Computed values

ordered MgS0.5Se0.5 (#160), neutral Mg vacancy defect (next to 3 S and 1 Se), simulation box of 32 atoms by GGA-PBE → net spin moment of the cell 2 μB, largest spin moment on one atom 0.367 μB
ordered LiTa0.5Nb0.5O3 (#148), (11-20) surface, 5.2 Å thick by SevenNet-0 (machine-learned potential) → surface energy 0.75 J/m²
zinc blende Si0.5Ge0.5, B on the Si site, substitution level 1/16 by GGA-PBE (remark: doubtful) → substitution energy 0.82 eV
Ca2AsH (#123), neutral interstitial As, simulation box of 32 atoms by HSE (remark: doubtful: the moment doesn't fit the electron count, so bands are partly filled on this k-mesh) → calculated widest gap near the Fermi level 0.774 eV, calculated gap between filled and empty levels 0.000 eV, net spin moment of the cell 0.750 μB, largest spin moment on one atom 0.166 μB
Al5GaSb6 (Cm), (010) surface, 13.2 Å film by PBE+D3(BJ) → ionization energy 4.60 eV
4H-SiC (P63mc), Al substituting for Si (site 2 of 2), 1 in 16 by GGA-PBEsol → lattice constant a 3.091 Å, lattice constant c 10.16 Å, mean distance from the doped site to its 4 nearest neighbours 1.979 Å, change in volume per atom 1.008 %
WMo (Pmm2) by rev-vdW-DF2 → density of states within about 0.4 eV of the Fermi level 0.552 states/eV per atom
Al6As2PSb3 (#8) by GGA-PBE → density 3.736 g/cm³, mean distance to the nearest neighbour 2.500 Å, lattice constant a 7.269 Å, lattice constant b 12.59 Å, lattice constant c 7.290 Å, β of the conventional cell 109.4 °